Ga3PAsSb [Cm, No. 8] was studied in PBEsol, where its shortest interatomic distance d_min equals 2.358 Å. Within HSE06@PBE, a (100) slab of NaHS (sodium hydrosulfide) (ca. 11 Å thick, in the ordered crystal's own setting, outermost Na sites occupied by K) is found to have a valence band maximum below the vacuum level of 4.80 eV. Within revPBE+D3(BJ), a two-dimensional crystal of β-gallium(II) sulfide (layer number N = 1) (remark: doubtful: the cell isn't fully relaxed) is found to have a cleavage energy Ecl of 0.52 J/m2. The (10-10) surface of L11 PtCu [R-3m] (4.7 Å film) was studied in LDA, where its mean density of states in a window of roughly ±0.2 eV centred on EF equals 0.861 states/eV per atom.